First-principles data

Q: What does DD-RSH-CAM give for Al_Zr in ordered Hf₀.₅Zr₀.₅O₂ (space group Cmmm) (remark: this method missed its lab check on levels)?
A: The zero-phonon energy for electron capture at a centre of charge 0 is 4.71 eV, the Franck–Condon shift for electron capture at charge 0 is 1.72 eV, the average phonon energy for electron capture in charge state 0 is 52 meV, the lower limit of the Huang-Rhys parameter for electron capture at q = 0 is 32.9, the classical CC-diagram barrier to nonradiative electron trapping by a defect of charge 0 is 1.30 eV and the luminescence peak if a centre of charge 0 captures an electron radiatively is 2.99 eV.

Q: What does HSE06 give for interstitial Mo in HfSiO4 (space group I41/amd) (remark: a lower state may be missing; this method missed its lab check on levels)?
A: The zero-phonon line (ZPL) for hole capture at q = +1 is 4.16 eV, the structural relaxation energy after a defect of charge +1 captures a hole is 0.98 eV, the mean phonon energy of the q → q + 1 hole-capture transition with q = +1 is 74 meV, the Huang–Rhys factor S (lower bound, hole capture, q = +1) is 13.3, the classical activation barrier to radiationless hole capture at a centre of charge +1 is 2.57 eV and the emission peak energy for radiative hole capture in charge state +1 is 3.18 eV.

Q: What does r²SCAN with HSE06 band edges give for Na on B's site in cubic BAs (space group F-43m) (remark: not converged with the cell's size; may be too deep)?
A: The zero-phonon energy for electron capture at a centre of charge +1 is 1.36 eV, the Franck–Condon shift for electron capture at charge +1 is 0.17 eV, the average phonon energy for electron capture in charge state +1 is 45 meV, the classical CC-diagram barrier to nonradiative electron trapping by a defect of charge +1 is 2.07 eV and the emission FWHM at 300 K for electron capture in charge state +1 is 0.25 eV.

Q: What does DD-RSH-CAM give for Si_O in hexagonal lanthanum sesquioxide (2d site (4 La, 3 O neighbours, ⟨d⟩ = 2.60 Å)) (remark: an unsure finite-size correction; a charge may not be stable)?
A: The zero-phonon line (ZPL) for hole capture at q = +5 is 3.85 eV, the structural relaxation energy after a defect of charge +5 captures a hole is 0.90 eV, the mean phonon energy of the q → q + 1 hole-capture transition with q = +5 is 42 meV, the Huang–Rhys factor S (lower bound, hole capture, q = +5) is 21.5, the classical activation barrier to radiationless hole capture at a centre of charge +5 is 2.41 eV and the emission peak energy for radiative hole capture in charge state +5 is 2.95 eV.

Task: estimate the HSE06 result for Ruᵢ in ordered In₀.₁₂₅Al₀.₈₇₅N (space group Cm) (alloy with an ordered atomic arrangement) (remark: a lower state may be missing; this method missed its lab check on levels).
Answer: zero-phonon line (ZPL) for hole capture at q = +1 3.22 eV, structural relaxation energy after a defect of charge +1 captures a hole 1.16 eV, mean phonon energy of the q → q + 1 hole-capture transition with q = +1 60 meV, Huang–Rhys factor S (lower bound, hole capture, q = +1) 19.2, classical activation barrier to radiationless hole capture at a centre of charge +1 0.91 eV and emission peak energy for radiative hole capture in charge state +1 2.05 eV

Q: What does r²SCAN with HSE06 band edges give for As on O's site in Si2ON2 (space group Cmc21) (remark: this method missed its lab check on levels)?
A: The zero-phonon energy for electron capture at a centre of charge 0 is 3.37 eV, the Franck–Condon shift for electron capture at charge 0 is 0.92 eV, the average phonon energy for electron capture in charge state 0 is 71 meV, the classical CC-diagram barrier to nonradiative electron trapping by a defect of charge 0 is 1.62 eV and the emission FWHM at 300 K for electron capture in charge state 0 is 0.64 eV.

Q: What does DD-RSH-CAM give for Ruᵢ in monoclinic zirconium(IV) oxide (remark: a lower state may be missing; this method missed its lab check on levels)?
A: The zero-phonon line (ZPL) for hole capture at q = +1 is 3.59 eV, the structural relaxation energy after a defect of charge +1 captures a hole is 1.82 eV, the mean phonon energy of the q → q + 1 hole-capture transition with q = +1 is 41 meV, the classical activation barrier to radiationless hole capture at a centre of charge +1 is 0.43 eV, the emission peak energy for radiative hole capture in charge state +1 is 1.77 eV and the 300 K emission peak width (FWHM) for capture of a VBM hole by the +1 charge state is 0.79 eV.

Q: What does r²SCAN with HSE06 band edges give for Ti_Zr in zirconium(IV) silicate (space group I4₁/amd) (remark: this method missed its lab check on levels)?
A: The zero-phonon line (ZPL) for hole capture at q = -1 is 4.14 eV, the structural relaxation energy after a defect of charge -1 captures a hole is 0.75 eV, the mean phonon energy of the q → q + 1 hole-capture transition with q = -1 is 89 meV, the Huang–Rhys factor S (lower bound, hole capture, q = -1) is 8.5, the classical activation barrier to radiationless hole capture at a centre of charge -1 is 3.81 eV and the 300 K emission peak width (FWHM) for capture of a VBM hole by the -1 charge state is 0.63 eV.

Q: What does DD-RSH-CAM give for C on N's site in beta-Si3N4 (space group P63/m) (on the 2c site with 3 Si neighbours at a mean 1.73 Å) (remark: this method missed its lab check on levels)?
A: The zero-phonon energy for electron capture at a centre of charge 0 is 3.65 eV, the Franck–Condon shift for electron capture at charge 0 is 0.98 eV, the average phonon energy for electron capture in charge state 0 is 95 meV, the lower limit of the Huang-Rhys parameter for electron capture at q = 0 is 10.3, the classical CC-diagram barrier to nonradiative electron trapping by a defect of charge 0 is 1.83 eV and the luminescence peak if a centre of charge 0 captures an electron radiatively is 2.67 eV.

Q: What does DD-RSH-CAM give for interstitial H in anatase TiO2 (space group I41/amd) (remark: this method missed its lab check on levels)?
A: The zero-phonon line (ZPL) for hole capture at q = 0 is 4.35 eV, the structural relaxation energy after a defect of charge 0 captures a hole is 0.91 eV, the mean phonon energy of the q → q + 1 hole-capture transition with q = 0 is 94 meV, the Huang–Rhys factor S (lower bound, hole capture, q = 0) is 9.7, the classical activation barrier to radiationless hole capture at a centre of charge 0 is 3.28 eV and the emission peak energy for radiative hole capture in charge state 0 is 3.45 eV.

Q: What does HSE06 give for Re on Si's site in 3C-SiC (space group F-43m)?
A: The zero-phonon energy for electron capture at a centre of charge +2 is 1.91 eV, the Franck–Condon shift for electron capture at charge +2 is 0.35 eV, the average phonon energy for electron capture in charge state +2 is 99 meV, the lower limit of the Huang-Rhys parameter for electron capture at q = +2 is 3.5, the classical CC-diagram barrier to nonradiative electron trapping by a defect of charge +2 is 1.76 eV and the luminescence peak if a centre of charge +2 captures an electron radiatively is 1.56 eV.

Q: What does HSE06 give for Clᵢ in alpha-aluminium trifluoride (remark: a lower state may be missing; the guest may have taken a host atom's site; this method missed its lab check on levels)?
A: The zero-phonon energy for electron capture at a centre of charge 0 is 5.28 eV, the Franck–Condon shift for electron capture at charge 0 is 2.15 eV, the luminescence peak if a centre of charge 0 captures an electron radiatively is 3.12 eV and the emission FWHM at 300 K for electron capture in charge state 0 is 0.93 eV.

Task: estimate the DD-RSH-CAM result for La_Li in LiNbO3-type lithium metatantalate.
Answer: zero-phonon line (ZPL) for hole capture at q = +1 5.88 eV, structural relaxation energy after a defect of charge +1 captures a hole 0.86 eV, mean phonon energy of the q → q + 1 hole-capture transition with q = +1 87 meV, Huang–Rhys factor S (lower bound, hole capture, q = +1) 9.9, classical activation barrier to radiationless hole capture at a centre of charge +1 7.30 eV and emission peak energy for radiative hole capture in charge state +1 5.02 eV

Task: estimate the DD-RSH-CAM result for Pb_Mo in 2H-moly disulfide (space group P6₃/mmc).
Answer: zero-phonon line (ZPL) for hole capture at q = -2 0.96 eV, structural relaxation energy after a defect of charge -2 captures a hole 0.04 eV, emission peak energy for radiative hole capture in charge state -2 0.92 eV and 300 K emission peak width (FWHM) for capture of a VBM hole by the -2 charge state 0.11 eV

Q: What does DD-RSH-CAM give for Zr_Cd in cadmoselite (cadmium(II) selenide)?
A: The zero-phonon line (ZPL) for hole capture at q = +1 is 1.70 eV, the structural relaxation energy after a defect of charge +1 captures a hole is 0.37 eV, the mean phonon energy of the q → q + 1 hole-capture transition with q = +1 is 24 meV, the Huang–Rhys factor S (lower bound, hole capture, q = +1) is 15.2, the classical activation barrier to radiationless hole capture at a centre of charge +1 is 1.21 eV and the emission peak energy for radiative hole capture in charge state +1 is 1.33 eV.

Q: What does HSE06 give for Bi_In in cubic indium monophosphide (space group F4̄3m)?
A: The zero-phonon line (ZPL) for hole capture at q = 0 is 0.79 eV, the structural relaxation energy after a defect of charge 0 captures a hole is 0.19 eV, the mean phonon energy of the q → q + 1 hole-capture transition with q = 0 is 27 meV, the Huang–Rhys factor S (lower bound, hole capture, q = 0) is 7.0, the classical activation barrier to radiationless hole capture at a centre of charge 0 is 0.48 eV and the emission peak energy for radiative hole capture in charge state 0 is 0.60 eV.